[DD-PBE0 on HSE06 geometries] diamond cubic Si, magnesium at a substitutional site (MgSi), charge 0, spin 1, about C3v symmetry, nucleus: Si with 3 Si at 2.32 to 2.33 Å and 1 Mg at 2.61 Å, with the most spin, mean of 3 alike: Voronoi spin population of the atom = 0.261 electrons
[DD-PBE0 on HSE06 geometries] m-HfO2, carbon-vacancy pair (CO–VO), charge -1, spin 1/2, on the O site with 4 Hf at a mean 2.20 Å and the O site with 3 Hf at a mean 2.08 Å, about C1 symmetry, nucleus: Hf with 7 O at 2.05 to 2.26 Å, 3.37 Å from the atom with the most spin: Voronoi spin population of the atom = 0.006 electrons
[DD-PBE0 on HSE06 geometries] β-Si3N4 (#176), carbon replacing silicon (CSi), charge -3, spin 1/2, about C1 symmetry, nucleus: Si with 4 N at 1.73 to 1.77 Å, 3.03 Å from the atom with the most spin (remark: this charge is never the stable one): Voronoi spin population of the atom = 0.023 electrons
[PBEsol on HSE06 geometries] tetragonal rutile SnO2, silicon replacing tin (SiSn), charge +1, spin 1/2, about C2v symmetry, nucleus: Sn with 6 O at 2.05 to 2.12 Å, 3.64 Å from the atom with the most spin, mean of 2 alike: Voronoi spin population of the atom = -0.001 electrons
[PBEsol on HSE06 geometries] zinc-blende GaP (#216), native phosphorus interstitial (P_i), charge 0, spin 1/2, about Cs symmetry, nucleus: Ga with 4 P at 2.24 to 2.40 Å, 2.24 Å from the atom with the most spin: Voronoi spin population of the atom = 0.014 electrons
[DFT-HSE06] zinc-blende GaAs (F-43m), Cl on As's site, charge +1, spin 1/2, about C3v symmetry, nucleus: Ga with 4 As at 2.45 Å, 4.0 Å from the atom with the most spin, mean of 3 alike (remark: this charge is never the stable one): Voronoi spin population of the atom = 0.029 electrons, l = 0 projected spin population in the atom's PAW sphere = 0.010 electrons, p-orbital spin population in the atom's PAW sphere = 0.010 electrons, atomic d spin population ρd (PAW sphere) = 0.004 electrons
[DFT-HSE06] 4H-SiC, iron replacing silicon (FeSi), 4H polytype, charge +2, spin 1, on the hexagonal site of Si, about C3v symmetry, nucleus: Si with 4 C at 1.87 to 1.92 Å, 3.11 Å from the atom with the most spin, mean of 9 alike (remark: may be spin-contaminated): Voronoi spin population of the atom = 0.011 electrons, l = 0 projected spin population in the atom's PAW sphere = 0.003 electrons, p-orbital spin population in the atom's PAW sphere = 0.007 electrons, atomic d spin population ρd (PAW sphere) = -0.002 electrons
[r2SCAN on HSE06 geometries] alpha-quartz SiO2 (P3221), Cr on Si's site, charge -1, spin 3/2, about C2 symmetry, nucleus: Si with 4 O at 1.58 to 1.63 Å, 3.16 Å from the atom with the most spin, mean of 2 alike: Voronoi spin population of the atom = 0.009 electrons